Simulation summary

Formula & Space group & Case & Method & Remark & γ_surf [J m⁻²] \\
\hline
Al1 Cu3 Zn2(131) surface & Cmmm, No. 65 & - & DFT-r2SCAN & - & 1.28 \\
Sm2Mo2C3 & C2/m & (101) surface & DFT-r2SCAN & - & 1.79 \\
Ga3 Ge1 Rh1 Y1(107) surface & I4/mmm, No. 139 & - & DFT-r2SCAN & perhaps lowered by a distortion & 0.80 \\
Ba1 Li2 Mn1 O8 V2(10-12) surface & P-3, No. 147 & - & r²SCAN+U & - & 0.78 \\